{"formula": "tetragonal CaGaAlS4", "sg": "P4/nbm, tetragonal", "xc": "vdW-DF3-opt1", "theoretical band gap [eV]": 2.1}